r²SCAN gives Fe8Hf3Ti in R3m a Fe–Fe nearest-neighbor distance of 2.46 Å, a Hf–Fe nearest-neighbor distance of 2.85 Å and a Ti–Fe nearest-neighbor distance of 2.87 Å.
r²SCAN gives AuCa12Zn6 in Im-3 a Zn–Zn nearest-neighbor distance of 2.52 Å, a Ca–Zn nearest-neighbor distance of 2.98 Å and a Ca–Au nearest-neighbor distance of 3.57 Å.
r²SCAN predicts that La2CuAlS5 in Cmc21 has a Cu–S nearest-neighbor distance of 2.22 Å, an Al–S nearest-neighbor distance of 2.30 Å and a La–S nearest-neighbor distance of 2.93 Å.
r²SCAN gives CeSeS in Immm a Se–Se nearest-neighbor distance of 2.70 Å and a Ce–S nearest-neighbor distance of 2.78 Å.
r²SCAN predicts that SrYAgIn in F-43m has a Sr–Ag nearest-neighbor distance of 3.32 Å, a Sr–In nearest-neighbor distance of 3.32 Å and an Y–Ag nearest-neighbor distance of 3.32 Å.
r²SCAN gives KTP-type NaO5PTi a P–O nearest-neighbor distance of 1.53 Å, a Ti–O nearest-neighbor distance of 1.74 Å and a Na–O nearest-neighbor distance of 2.36 Å.
r²SCAN predicts that SrCa3Sn4O12 in Pm has a Sn–O nearest-neighbor distance of 2.05 Å, a Ca–O nearest-neighbor distance of 2.33 Å and a Sr–O nearest-neighbor distance of 2.45 Å.
r²SCAN gives Au4Ba3Ca in P4/mmm an Au–Au nearest-neighbor distance of 3.03 Å, a Ca–Au nearest-neighbor distance of 3.15 Å and a Ba–Au nearest-neighbor distance of 3.42 Å.
r²SCAN gives FO4Rb3 in Immm an O–O nearest-neighbor distance of 1.33 Å, a Rb–O nearest-neighbor distance of 2.73 Å and a Rb–F nearest-neighbor distance of 2.87 Å.
r²SCAN gives AuPd5Ti6 in Immm a Ti–Pd nearest-neighbor distance of 2.77 Å and a Ti–Au nearest-neighbor distance of 2.82 Å.
r²SCAN predicts that Ca8InN4 in I4/m has a Ca–N nearest-neighbor distance of 2.39 Å and a Ca–In nearest-neighbor distance of 3.57 Å.
r2SCAN+U predicts that MgO10P2V2 in P21/c has a P–O nearest-neighbor distance of 1.52 Å, a V–O nearest-neighbor distance of 1.65 Å and a Mg–O nearest-neighbor distance of 2.05 Å.
r2SCAN+rVV10 predicts that RbSbCl2F2 in P2/c has a Sb–F nearest-neighbor distance of 1.95 Å, a Sb–Cl nearest-neighbor distance of 2.62 Å and a Rb–F nearest-neighbor distance of 2.98 Å.
r²SCAN gives Ca2GaIr2 in C2/c an Ir–Ga nearest-neighbor distance of 2.51 Å and a Ca–Ir nearest-neighbor distance of 2.97 Å.
r²SCAN gives Mn2Pd4Cu3 in C2/m a Cu–Cu nearest-neighbor distance of 2.55 Å, a Pd–Cu nearest-neighbor distance of 2.60 Å and a Mn–Pd nearest-neighbor distance of 2.65 Å.
r²SCAN gives InIr5Si2Y2 in P4/mbm an Ir–Si nearest-neighbor distance of 2.41 Å, an Y–Si nearest-neighbor distance of 2.78 Å and an Ir–In nearest-neighbor distance of 2.84 Å.
r²SCAN predicts that CGaZr2 in P63/mmc has a Zr–C nearest-neighbor distance of 2.30 Å and a Zr–Ga nearest-neighbor distance of 2.98 Å.
r²SCAN predicts that GaSnTi4 in P-6m2 has a Ti–Ga nearest-neighbor distance of 2.67 Å, a Ti–Sn nearest-neighbor distance of 2.67 Å and a Ti–Ti nearest-neighbor distance of 2.77 Å.
r2SCAN+U gives CeF7Zr in P21 a Zr–F nearest-neighbor distance of 2.01 Å and a Ce–F nearest-neighbor distance of 2.28 Å.
r²SCAN predicts that CoRu5Sc6 in Immm has a Sc–Ru nearest-neighbor distance of 2.74 Å and a Sc–Co nearest-neighbor distance of 2.77 Å.
r2SCAN+rVV10 gives CO2 in R-3c a C–O nearest-neighbor distance of 1.16 Å.
r²SCAN predicts that Ca3RhGa3Ge2 in P-62m has a Rh–Ga nearest-neighbor distance of 2.69 Å, a Ga–Ge nearest-neighbor distance of 2.73 Å and a Ca–Rh nearest-neighbor distance of 2.90 Å.
r²SCAN gives La7Te in Cmcm a La–Te nearest-neighbor distance of 3.28 Å and a La–La nearest-neighbor distance of 3.60 Å.
r²SCAN predicts that CaInPd6 in P-6m2 has a Pd–Pd nearest-neighbor distance of 2.78 Å, a Pd–In nearest-neighbor distance of 2.84 Å and a Ca–Pd nearest-neighbor distance of 2.87 Å.
r2SCAN+rVV10 gives Dy2PrTe6Tl3 in C2/m a Dy–Te nearest-neighbor distance of 3.08 Å, a Pr–Te nearest-neighbor distance of 3.18 Å and a Tl–Te nearest-neighbor distance of 3.39 Å.
r2SCAN+U+rVV10 gives Ag5Cl12Ni in C2/m a Ni–Cl nearest-neighbor distance of 2.37 Å and an Ag–Cl nearest-neighbor distance of 2.41 Å.
r2SCAN+rVV10 predicts that C20H12MnN2O4 in C2/c has a H–C nearest-neighbor distance of 1.08 Å, a C–O nearest-neighbor distance of 1.26 Å, a N–C nearest-neighbor distance of 1.33 Å, a C–C nearest-neighbor distance of 1.36 Å and a Mn–O nearest-neighbor distance of 2.09 Å.
r²SCAN predicts that La4Ce3AcN8 in R-3m has a Ce–N nearest-neighbor distance of 2.55 Å, a La–N nearest-neighbor distance of 2.59 Å and an Ac–N nearest-neighbor distance of 2.66 Å.
r²SCAN predicts that Co8LaMg3 in R3m has a Co–Co nearest-neighbor distance of 2.39 Å, a Mg–Co nearest-neighbor distance of 2.76 Å and a La–Co nearest-neighbor distance of 2.88 Å.
r2SCAN+rVV10 gives boron fluoride oxide (BOF) in Cm a B–F nearest-neighbor distance of 1.33 Å and a B–O nearest-neighbor distance of 1.37 Å.
r2SCAN+rVV10 gives C6H7BrClN in Pca21 a H–N nearest-neighbor distance of 1.04 Å, a C–H nearest-neighbor distance of 1.08 Å, a C–C nearest-neighbor distance of 1.38 Å, a C–Cl nearest-neighbor distance of 1.74 Å and a H–Br nearest-neighbor distance of 2.25 Å.
r²SCAN predicts that CaPtZn in Cmcm has a Pt–Zn nearest-neighbor distance of 2.61 Å and a Ca–Pt nearest-neighbor distance of 2.96 Å.